Task: estimate the PET-OMAD-S (machine-learned potential) result for monoclinic Br$_3$CdClK$_2$ (Cm).
Answer: formation enthalpy -1.5 eV/atom

Task: estimate the DFT (PBEsol) result for orthorhombic ordered Mg$_{0.6}$Zn$_{0.4}$O (Immm) (remark: without LO-TO splitting).
Answer: ω$_{max}$(Γ) 582 cm⁻¹